Simulation summary

Crystal & Space group & System & Functional & Remark & Result \\
\hline
pseudomorphic Rh film on Ag(111) & - & - & r2SCAN+rVV10 in VASP & this method missed its lab check on wetting & binding energy per atom of the first monolayer against free atoms (positive if bound) 4.75 eV; energy per atom to bury the first monolayer under the substrate's top layer -0.39 eV \\
ScPdZn & Cmcm & r2SCAN structure, axes a < c < b & HSE06 + Boltzmann transport with a constant mean free path & the same calculation in r2SCAN missed its lab check; the mean Hall coefficient's sign depends on the scattering that is assumed & ordinary weak-field Hall coefficient at 295 K (negative if electron-like) (field along a) 0.632 ×10⁻¹⁰ m³/C; ordinary weak-field Hall coefficient at 295 K (negative if electron-like) (field along b) 0.255 ×10⁻¹⁰ m³/C; ordinary weak-field Hall coefficient at 295 K (negative if electron-like) (field along c) 0.317 ×10⁻¹⁰ m³/C; ordinary weak-field Hall coefficient at 295 K (negative if electron-like) (averaged over directions) 0.401 ×10⁻¹⁰ m³/C \\
intralayer Si interstitial in free-standing monolayer 2H-WSe2 & - & - & rev-vdW-DF2 & the same atoms are lower as another defect; not checked against measurements & formation energy when neutral (from diamond-structure Si) 3.76 eV \\
SiN(CH3)2/t-MoSi2(112) (Si-terminated) & - & - & optB88-vdW//rev-vdW-DF2 & the same calculation in rev-vdW-DF2 missed its lab check; some starts fell apart, so it may be short-lived & formation energy (against CH4(g), NH3(g), SiH4(g) and H2(g)) 0.95 eV \\
single K atom on freestanding pristine monolayer 1T-PtS2 & - & - & HSE06+rVV10 on r2SCAN+rVV10 geometries & not checked against measurements; assumes that the spin changes freely & barrier to pass through the sheet from where it lands 6.66 eV \\
the reaction AlClI2* → AlClI* + I* on Al/Sc-terminated Al3Sc(111) & - & - & harmonic transition-state theory on optB88-vdW//rev-vdW-DF2 & the same calculation in rev-vdW-DF2 missed its lab check on barriers & log10 of the forward rate constant in s⁻¹ (200 °C) 11.7; log10 of the forward rate constant in s⁻¹ (300 °C) 11.9; log10 of the forward rate constant in s⁻¹ (400 °C) 12.0; log10 of the backward rate constant in s⁻¹ (300 °C, per site at unit coverages) 10.7; log10 of the reaction probability per collision from the gas (300 °C) 0.0 \\
β-Si3N4(0001) terminated with 6.0 NH2 and 6.0 NH groups per nm² & - & reaction N-SiH3* + N → N-SiH2* + NH (hydrogen abstraction by a radical; following N-H* + SiH3(NiPr2) → N-SiH3* + HNiPr2; the grafted Si is bonded to one NH of the surface), 1.50 nm² surface cell & RPBE//r2SCAN+rVV10 & not checked against measurements & activation barrier (from the adsorbed state) 0.21 eV; transition-state energy (relative to the separated reactants) 0.25 eV; reverse barrier (from the adsorbed products) 0.27 eV; overall barrier (largest rise from any state to a later one, desorption included) 0.25 eV \\
amorphous sp²-bonded BN & - & one NH3 molecule, at one cell's lowest site, centred 2.02 Å from the nearest atom of the undisturbed glass, closest contact N to B 1.62 Å & rev-vdW-DF2 on r2SCAN+rVV10 geometries & not checked against measurements; the glass is a bond-switching model; for the intact gas, which may also react with the glass & solution energy (from the free gas, negative if bound) -1.54 eV \\
the gas-phase ion-pair formation e⁻ + SiFBr2 → SiBr2⁺ + F⁻ + e⁻ & - & - & ωB97M-V//ωB97X-D3(BJ) & not checked against measurements & thermochemical threshold energy at 0 K 10.44 eV \\
the gas-phase dissociation SbOBr⁺ → SbO + Br⁺ & - & - & ωB97M-V//ωB97X-D3(BJ) & not checked against measurements & dissociation energy at 0 K 4.75 eV \\
amorphous InGaZnO_x (In/Ga/Zn molar ratio 1/1/2) & - & In atom (bonded to 6 O; 3.31 Å from the defect) at interstitial H (charge +1; as a hydroxyl; nearest metals Zn at 2.5 Å, Zn at 2.6 Å, Zn at 2.6 Å, Zn at 2.9 Å and Zn at 3.0 Å) & r2SCAN meta-GGA & not checked against measurements; a learned potential made the glass; includes a lasting rearrangement of the glass; without the cell's charged background, about 0.2 eV higher per unit of positive charge; with the core hole its sign may differ & initial-state In 1s binding-energy shift (relative to its element's mean in the defect-free film) 0.20 eV; initial-state In 1s binding-energy shift (relative to the same atom without the defect) 0.08 eV \\
reaction of TaI5 with SiH2Cl2 to form Ta(SiHCl2)I4 and HI in the gas phase & - & - & PBE0-D3(BJ)//ωB97X-D3(BJ) & not checked against measurements & activation enthalpy at 298 K (from separated reactants, singlet path) 86.2 kJ/mol \\
gaseous TaI5 & - & name: tantalum pentaiodide & PBE0-D3(BJ)//ωB97X-D3(BJ) & not checked against measurements & adiabatic ionization energy (the cation is rearranged) 8.09 eV; adiabatic electron affinity 3.00 eV \\
rearranged form of bare monoclinic HfO2(001), after replacing 5.7 O per nm² by 2 F each & - & reaction O(surface) + F2(g) → 2 F(surface) + 1/2 O2(g), 1.05 nm² cell & HSE06//r2SCAN+rVV10 & not checked against measurements & mean reaction energy (from zero up to this coverage) -5.38 eV \\
α-quartz SiO2(0001) with 9.7 F per nm² & - & recoil ejection of F from the surface, outermost F coordinated to 1 Si of the surface, kicked straight out along the normal, lateral cell area 1.44 nm², 0 K & r2SCAN meta-GGA & - & length of its F-Si bond to the surface (before the kick) 1.57 Å; Bader charge of the kicked F (before the kick) -0.82 e; mean Bader charge of the Si bonded to it (before the kick) 3.26 e \\
elementary step CH2N* + * → HCN* + H* on TaSi2(10-12) with Si termination & - & - & harmonic transition-state theory on rev-vdW-DF2 & this method missed its lab check on barriers; the surface itself rearranges & log10 of the forward rate constant in s⁻¹ (200 °C) -0.9; log10 of the forward rate constant in s⁻¹ (300 °C) 1.6; log10 of the forward rate constant in s⁻¹ (400 °C) 3.3; log10 of the backward rate constant in s⁻¹ (300 °C, per site at unit coverages) 3.4 \\
all-amorphous HfO2-on-Al2O3 stack & - & O atom (bonded to 1 Al at 1.74 Å and 2 Hf at 1.99 to 2.76 Å; 3.2 Å from the defect's centre; 1.3 Å into the amorphous Al2O3 from the interface) at an O vacancy (charge -2; 0.5 Å into the amorphous Al2O3 from the interface) in a stack & PBEsol ΔSCF on HSE06 geometries & atoms' shifts narrowly missed their lab check; one small model of the interface & core-level O 1s binding-energy shift (relative to the same atom without the defect) -0.59 eV; initial-state part of the O 1s shift (relative to the same atom without the defect) -0.53 eV; final-state (screening) part of the O 1s shift (relative to the same atom without the defect) -0.06 eV \\
zincblende AlN with 58.3% Sc cation substitution & - & zero external stress, random alloy modelled by one Sc28Al20N48 SQS & r2SCAN meta-GGA & - & lattice constant a 4.663 Å \\
wurtzite zinc monoxide & - & bismuth atom occupying a zinc lattice site, most stable configuration of each charge state & HSE06 hybrid DFT & not checked against measurements & lowest principal value of the elastic dipole (positive if it expands the crystal) (charge +2, Fermi level at the valence band top) 13.0 eV; middle principal value of the elastic dipole (positive if it expands the crystal) (charge +2, Fermi level at the valence band top) 17.1 eV; highest principal value of the elastic dipole (positive if it expands the crystal) (charge +2, Fermi level at the valence band top) 17.1 eV \\
α-Al2O3 (0001) (hydroxylated, bridging OH: 15.3 nm⁻²) & - & surface O atom (bonded to H and 2 Al, and to Ti of the adsorbate; donating 2 H bonds to O; 0.1 Å above the adsorbate-free surface's top heavy atom) beside intact adsorbed Ti(OiPr)4, surface coverage 0.73 nm⁻² & HSE06 ΔSCF on r2SCAN+rVV10 geometries & its lab check passed, but had no case like this & core-level O 1s binding energy (from the vacuum level of the adsorbate-free surface, calibrated to one measured line) 535.56 eV; core-level O 1s binding-energy shift (relative to the substrate's own line) 1.41 eV \\
amorphous phase of InGaZnO4 (270 K/ps quench) & - & Zn atom (bonded to 3 O and 1 H; to 4 O without the defect; 1.72 Å from the defect) at an O vacancy holding one H (charge -1; as H on metal; the missing O was bonded to 2 In and 2 Zn; nearest metals Zn at 1.7 Å, Zn at 1.9 Å, In at 2.7 Å, In at 2.7 Å and Ga at 3.2 Å) & LAK on r2SCAN geometries & such values missed their lab check; a learned potential made the glass; metals trap two of the electrons, and in HSE06 such forms are almost never as stable as charge +1; includes a lasting rearrangement of the glass & quadrupole coupling C_Q of ⁶⁷Zn 28.8 MHz \\
oxygen vacancy near the a-SiO2/a-InGaZnO4 interface & - & 4.1 Å from interface 1 in a-SiO2, coordinated by 2 Si & TASK & one site in one model; a metastable level in HSE06; not converged with the cell's size; the same calculation in HSE06 missed its lab check & transition level above valence band of amorphous InGaZnO4 (+1/0) 1.84 eV \\
(120) twin boundary in monoclinic ZrO2 & - & - & DFT (PBEsol) & not checked against measurements & work of separation 1.98 J/m² \\
bare Cu(111) & - & ordered monolayer of the phosphonic acid C11H25O3P (R-PO(OH)2 → RPO3H* + ½ H2, R = undecyl), 5.21 molecules per nm², 2 per cell & rev-vdW-DF2 & - & number of gauche bonds in the tails 0 per cell; mean number of bonds to the surface 2.5 per molecule; mean bond length from the molecule's O to the surface's Cu 2.08 Å \\
diamond cubic elemental silicon & Fd-3m & substitutional molybdenum, neutral defect with 2 unpaired electrons & r2SCAN + T-matrix & not checked against measurements; leaves out scattering by the defect's spin or reorientation & resonant phonon-scattering frequency 2.5 THz \\
thermal ALD of NiSi on Ni/Si-terminated NiSi(111) from Ni(Me-amd)2, then SiH3N(CH3)2 & - & doses: 10 Pa for 2 s then 100 Pa for 10 s, with 5 s purges, Me-amd: N,N'-dimethylacetamidinate & a mean-field microkinetic model on rev-vdW-DF2 (worse than guessing on published processes) & this model missed its lab check; growth from the precursor alone may be false; the precursor already loosens a ligand as it lands; the model has no sink for the precursor's carbon, so any that stays limits growth; saturation is unsure, as dense layers rebuild the surface; by-products leave only because the model's crowding weakens their binding; unlimited, CVD-like growth from an endless supply of gas, off the film's composition, with solid C favoured & net Ni growth per cycle (200 °C) 5.8 atoms/nm²; net Si growth per cycle (200 °C) 12 atoms/nm²; net Ni growth per cycle (300 °C) 98 atoms/nm²; net Si growth per cycle (300 °C) 200 atoms/nm² \\
Mg_Si defect 1.4 Å beneath the Si-terminated MnP-type RhSi(011) surface & - & shortest axis b, longest axis c & RPBE on rescaled rev-vdW-DF2 geometries & the same calculation in rev-vdW-DF2 missed its lab check on pure metals & substitution energy (Mg taken from solid Mg, Si returned to solid Si) 1.65 eV; segregation energy (from the like site 4.2 Å deep, negative if this site is favored) 0.14 eV \\
gaseous Zn(OH)(acac)⁻ & - & doublet, anion of: (acetylacetonato)(hydroxo)zinc & ωB97X-D3(BJ) & - & Hirshfeld charge on the Zn atom 0.52 e; Hirshfeld charge on the hydroxo ligand -0.42 e; Hirshfeld charge on the acetylacetonato ligand -1.10 e; Hirshfeld spin population on the Zn atom 0.01; Hirshfeld spin population on the hydroxo ligand 0.00; Hirshfeld spin population on the acetylacetonato ligand 0.99 \\
the aqueous cleavage of the Si-O bond of Si(CH3)-O at a corner of the cage Si4O6, whose other corners bear H (a cluster model of a low-k organosilicate) by HF2⁻ & - & 3 further explicit waters, etchant at 1 mol/L, associative path & r2SCAN-D4/SMD//B3LYP-D4 & this method missed its lab check & Gibbs energy barrier at 25 °C (largest rise from the reactants or any minimum reached first) 45.1 kJ/mol; log10 of the Eyring rate per bond in s⁻¹ (25 °C, 1 mol/L of etchant) 4.9 \\
gas-phase dissociative ionization e⁻ + InMeCl2 → InMeCl⁺ + Cl + 2 e⁻ & - & - & CCSD(T)//ωB97X-D3(BJ) & not checked against measurements & thermochemical threshold energy at 0 K 10.89 eV \\
an isolated pair of neutral Ar atoms & - & lowest electronic state found, relative to the separate atoms & scalar-relativistic PBE0 & the same calculation in r2SCAN missed its lab check on noble gases' repulsion below 80 eV & interaction energy (1 Å apart) 94.64 eV; interaction energy (1.1 Å apart) 64.59 eV; interaction energy (1.2 Å apart) 46.43 eV; interaction energy (1.3 Å apart) 35.29 eV; interaction energy (1.4 Å apart) 27.20 eV; interaction energy (1.5 Å apart) 20.56 eV \\
reaction of TiI4 with Si2Cl6 to form Ti(SiCl3)I3 and SiCl3I in the gas phase & - & - & ωB97X-D3(BJ) & - & Ti-I distance (reacting bond in the first reactant) 2.49 Å; Ti-I Mayer bond order (reacting bond in the first reactant) 1.33; Hirshfeld charge on the Ti in the first reactant 0.17 e; Si-Si distance (reacting bond in the second reactant) 2.31 Å; Si-Si Mayer bond order (reacting bond in the second reactant) 0.90; Hirshfeld charge on the Si at the reaction site in the second reactant 0.24 e \\